Simulation summary

Heusler Pd2ZrIn was studied in r2SCAN, where its calculated electronic band gap equals 0.0 eV. Measurements on it find a band gap of 0 eV (Heusler, a metal, no gap).
Within r2SCAN+rVV10, Sr3GaGeN2 (space group No. 11) is found to have a volume per atom of 23 Å³/atom.
Within HSE06, RbBaInAs2 (space group Cmc21) is found to have a magnetic moment of 0.0 μ_B/atom.
Within r2SCAN, Ag2TaVO6 (space group R3) is found to have a formation energy of -2.0 eV per atom.
Within HSE06, alpha-strontium cyanamide (space group No. 62) is found to have a calculated smallest direct gap of 5.48 eV.
Within r2SCAN, K2Hf(AsO4)2 (space group No. 147) is found to have a volume per atom of 17 Å³/atom.
Within r2SCAN, Pb2ScSbO6 (space group R3) is found to have a magnetic moment of 0.0 μ_B/atom.
Within PBEsol, ThBi (space group No. 225) is found to have an ω_log of 6.9 meV and a twice the first moment of the Eliashberg function α²F(ω) of 32 meV².
Within r2SCAN+rVV10, TlAuBr4 (space group No. 15) is found to have a calculated density of 6.43 g/cm^3, a ΔE vs. competing phases of -40 meV per atom and a cohesive energy Ec of 2.50 eV per atom.
Within HSE06, NaBeP (space group P4/nmm) is found to have a calculated smallest direct gap of 2.29 eV, a calculated density of 2.22 g/cm^3 and a ΔE vs. competing phases of 16 meV per atom.
LaPdH3 (space group No. 221) was studied in PBEsol, harmonic, where its lowest non-acoustic phonon frequency at Γ using the PBEsol functional (negative values denote imaginary modes) equals 81 cm⁻¹, its PBEsol maximum zone-center phonon frequency without the nonanalytic term equals 1004 cm⁻¹, its PBEsol frequency of the softest cell-doubling mode (negative values denote imaginary modes) equals 68 cm⁻¹, its most negative imaginary-mode wavenumber calculated with the PBEsol functional (0 if none) equals 0 cm⁻¹, its maximum phonon frequency (PBEsol) equals 1113 cm⁻¹ and its PBEsol mean phonon frequency ⟨ω⟩ equals 501 cm⁻¹.
Within PBEsol, Sc2Zn3Ge (space group R-3m) is found to have a magnetic moment of 0.0 μ_B/atom.
Na2ZnGeS4 (space group No. 5) was studied in PBEsol, where its formation energy equals -0.8 eV per atom.
sodium hexahydroxostannate (space group No. 148) was studied in r2SCAN+rVV10, where its magnetic moment equals 0.0 μ_B/atom.
Within r2SCAN+rVV10, Cr2S2ICl (space group No. 25) (remark: the magnetic order is undecided) is found to have a magnetic moment of 1.0 μ_B/atom.
Within HSE06, Lu2(BO3)F3 (space group No. 155) is found to have a formation energy of -3.6 eV per atom.